DFT results

r²SCAN gives Lu substituting for Sr in SrS3 (Aea2) (25% Lu) an a-axis lattice constant of 6.784 Å, a b lattice parameter of 8.080 Å, a c lattice constant of 6.985 Å, an average distance from the dopant site to its 9 nearest neighbors of 2.994 Å and a ΔV_atom/V_atom of -4.961 %.

r²SCAN gives the In_Ge defect in orthorhombic Na2Ga2GeSe6 (Fdd2) (1/4 substitution) an a-axis lattice constant of 13.17 Å, a b lattice parameter of 24.18 Å, a c lattice constant of 7.627 Å, an average distance from the dopant site to its 4 nearest neighbors of 2.587 Å and a ΔV_atom/V_atom of 0.775 %.

r²SCAN predicts that triclinic ordered Cd0.5Zn0.5S0.8Te0.2 (P1) has an a-axis lattice constant of 4.096 Å, a b lattice parameter of 8.188 Å and a c lattice constant of 14.66 Å.

r²SCAN predicts that rhombohedral NbMo7 (R-3m) has an a-axis lattice constant of 8.954 Å and a c lattice constant of 10.98 Å.